DFT results

r2SCAN gives H at an interstitial site in amorphous In-Ga-Zn oxide (In:Ga:Zn = 1:2:1 at. ratio) (-1 charge state, H–In and H–Ga bond lengths 1.75 and 1.81 Å, shortest H···O distance 2.19 Å) (remark: a learned potential made the glass; this method's wavenumbers just missed their lab check) a highest harmonic wavenumber of H of 1809 cm-1 and a Bader charge of H of -0.41 e.

r2SCAN on r2SCAN+rVV10 geometries predicts that one He atom in Si42C10O64 model of amorphous silicon oxycarbide containing 9 at.% carbon and no hydrogen (at the bottleneck of one simulation cell, within a ring of 6 Si, 1 C and 5 O, centered 1.78 Å from the nearest atom of the unperturbed glass, shortest contact He···O 2.16 Å) (remark: not checked against measurements; the glass is a bond-switching model) has a barrier to permeation (highest point of the easiest path through the glass, relative to the free gas) of 0.73 eV and a barrier to diffusion (highest point of the easiest path through the glass, relative to the lowest site) of 0.73 eV.

DD-r2SCAN gives an In-site vacancy in CuAu-type InGaAs2 (ordered alloy, lowest-energy configuration for each charge state) (remark: not checked against measurements) a lowest principal value of the elastic dipole (positive if it expands the crystal) (charge -1, Fermi level at the valence band top) of -14.3 eV, a middle principal value of the elastic dipole (positive if it expands the crystal) (charge -1, Fermi level at the valence band top) of -14.3 eV and a highest principal value of the elastic dipole (positive if it expands the crystal) (charge -1, Fermi level at the valence band top) of -3.2 eV.

r2SCAN+rVV10 gives the reaction O-H* + Ru(tmm)(CO)3 → O-Ru(CO)3(tmm·H)* (Ru(tmm)(CO)3 = tricarbonyl(trimethylenemethane)ruthenium) at a full inhibitor layer of aniline (bound by aniline + OH* → C6H6N* + H2O; 3.8 per nm²), less one molecule per cell, on disordered RuO2 layer on Ru(0001), with 3.8 OH per nm² (a model of ruthenium's native oxide) (1.57 nm² cell) (remark: not checked against measurements; one patch of a glass that a learned potential made) a transition-state energy (relative to the separated reactants) of 0.52 eV, an activation barrier (from the adsorbed state) of 1.44 eV and a shift of the transition-state energy by the inhibitor (inhibited less uninhibited surface, each at its best site) of 0.61 eV.

r2SCAN+rVV10 gives bulk t-BaTiO3 (P4mm) (at -0.6% biaxial strain in its (001) plane) (remark: not checked against measurements) a spontaneous polarization normal to (001) of 37.4 μC/cm².

r2SCAN+rVV10 predicts that a bilayer of WSSe (Se-W-S from the bottom) on MoSSe (Se-Mo-S from the bottom) in AbA AcA stacking (stacking written from the bottom layer up, anion sites capitalized, lattice mismatch fully accommodated by strain) (remark: not checked against measurements) has an energy relative to AbA BaB stacking of 70.65 meV per unit cell, an interlayer spacing between the facing atomic planes of 3.760 Å and an electrostatic potential step (vacuum above minus below) of -1393.1 mV.

rev-vdW-DF2 predicts that an adlayer of tmeda on Al/Co-terminated CoAl(110) (1.6 nm² cell, tmeda: tetramethylethylenediamine) (remark: not checked against measurements) has a mean adsorption energy per adsorbate (negative if bound) (0.6 per nm²) of -1.45 eV, a mean adsorption energy per adsorbate (negative if bound) (1.3 per nm²) of -1.32 eV and a mean adsorption energy per adsorbate (negative if bound) (1.9 per nm²) of -1.06 eV.

PBEsol predicts that substitutional Cd in elemental ruthenium (remark: this method missed its lab check) has a relaxation volume of 4.6 Å³, a slope of the formation energy with tensile biaxial strain in the (001) plane of -104 meV/% and a slope of the formation energy with tensile strain under uniaxial stress along [100] of -38 meV/%.

r2SCAN+rVV10 predicts that the reaction Hf-O + HCl → Hf-Cl + H-O of one molecule with one Hf-O bond in a-HfSiO4 (at one 2.24 Å bond picked as typical, with the attacked Hf bonded to 6 O, and the leaving O to 1 Si and 2 Hf at angles of 104° and 127° to the bond, in the product) (remark: a learned potential made the glass; other bonds change too; the molecule splits at another bond first; the attacked bond doesn't fully break) has a Bader charge of the attacked Hf of 2.60 e, a Bader charge of the leaving O of -1.48 e, a Bader charge of the molecule's Cl of -0.65 e and a Bader charge of the transferred H of 0.69 e.

scalar-relativistic r2SCAN gives a pair of neutral Ba and Tl atoms in vacuum (head-on impact, CM-frame energies, lowest electronic state obtained) (remark: not checked against measurements) a distance of closest approach (at 300 eV) of 1.053 Å, a distance of closest approach (at 1000 eV) of 0.790 Å and a distance of closest approach (at 3000 eV) of 0.580 Å.

optB88-vdW//rev-vdW-DF2 predicts that CH2CHCHCH2 adsorbed on N/Ti-terminated TiN(100) (remark: the same calculation in rev-vdW-DF2 missed its lab check on binding energies) has a harmonic free energy of adsorption at 10 Pa (200 °C) of 0.08 eV, a harmonic free energy of adsorption at 10 Pa (300 °C) of 0.36 eV and a harmonic free energy of adsorption at 10 Pa (400 °C) of 0.63 eV.

r2SCAN+rVV10 predicts that (Zn, Si)-codoped w-AlN with Zn on 8.33% and Si on 8.33% of cation sites ((0001) thin film under +2% biaxial strain, one quasirandom Al40Zn4Si4N48 supercell, monodomain state) (remark: not checked against measurements) has a piezoelectric constant e33 of 1.79 C/m², a piezoelectric constant e31 of -0.45 C/m², a piezoelectric constant e15 of -0.18 C/m² and a piezoelectric constant e31,f of a clamped film of -1.03 C/m².

HISS predicts that an N vacancy near the interface of Si4O5N2 on Si(001) (0.1 Å into the amorphous Si4O5N2 from interface 2, at a site bonded to 3 Si) (remark: one site in one model; a metastable level in HSE06; the defect moves or rebonds away from this site; includes a wider rearrangement of the stack; the same calculation in HSE06 missed its lab check) has a transition level above valence band of Si (0/-1) of 1.02 eV.

r2SCAN+rVV10 predicts that Mo(CO)6/wz-ZnO(10-10), hydroxylated (terminal OH: 3.0 nm⁻², bridging OH: 3.0 nm⁻², H2O: 3.0 nm⁻²) (coverage 0.75 × 10¹⁴ cm⁻², molecular state) has a net Bader charge on the adsorbate of -0.02 e and a vacuum level shift on adsorption of 0.05 eV.

r2SCAN-D4/SMD//B3LYP-D4 with 12 explicit outer waters gives the formation of [Au(C2H3N3)(H2O)]⁺ from [Au(H2O)2]⁺ and C2H3N3 in aqueous solution with release of H2O (ligand, in any protonation state: 1,2,4-triazole) (remark: the same calculation in ωB97M-V/SMD missed its lab check; the method's mean absolute error on like measurements is 1.9 log units) a log10 of the binding constant at 25 °C of 7.6.

ωB97M-V//ωB97X-D3(BJ) predicts that the vapor-phase conversion of SiH3CH3 and OH into SiH3CH2 and H2O by an abstraction mechanism (remark: this method missed its lab check on activation energies) has an activation enthalpy at 298 K (from separated reactants, doublet path) of 5.3 kJ/mol.